Computed values

- unsupported (10-10) nanosheet of 6 cation layers taken from the wurtzite polymorph of GaN (P6_3mc), at -2% biaxial strain, bare: r2SCAN+rVV10 (remark: not checked against measurements; the k-mesh can miss a band edge) EA (bulk band edge, mean of both faces) 3.60 eV
- gaseous Fe(Me-amd)3, Me-amd: N,N'-dimethylacetamidinato: ωB97M-V//PBE0-D3(BJ) (remark: a ground state's spin is unsure) energy of the doublet relative to the sextet 0.7 kJ/mol, energy of the quartet relative to the sextet 37.0 kJ/mol